[r2SCAN meta-GGA] ordered Ga0.5Al3.5NAs3 [Pm]: density = 3.944 g/cm³, mean nearest-neighbour distance = 2.199 Å, lattice parameter a = 6.570 Å, b-axis length = 3.818 Å, unit-cell parameter c = 12.56 Å, β (conventional cell) = 100.5 °
[r2SCAN meta-GGA] Pt3Mg5 [Cmmm]: DOS near EF (about ±0.2 eV) = 0.294 states/eV per atom
[SOGGA] AlAuCu2 [P4/mmm]: formation energy = -0.20 eV atom⁻¹
[HSE06+D3(BJ)] C8H8Fe2N8O4S2 [P-1], at 0.5 GPa (remark: doubtful: the cell isn't fully relaxed; without LO-TO splitting): highest phonon wavenumber at q = 0 (without LO–TO splitting) = 3252 cm⁻¹